Within r2SCAN, the (110) surface of LaZnAl in C2/m (15.8 Å film) is found to have a mean distance to the nearest neighbour of 2.777 Å, a distance between the film's outermost nuclei of 14.43 Å and a shortest distance between two atoms of 2.506 Å.
The (11-20) surface of Co2PtTe6 in P-31m, no. 162 (10.0 Å slab) was studied in r2SCAN, where its work function equals 5.0 eV.
Within HSEsol, the (100) surface of Hf4VGa3 in I4/mcm, no. 140 (10.4 Å slab) is found to have a work function of 4.0 eV.
Within PBEsol, bcc chromium is found to have a density of states within about 0.4 eV of the Fermi level of 0.779 states/eV per atom.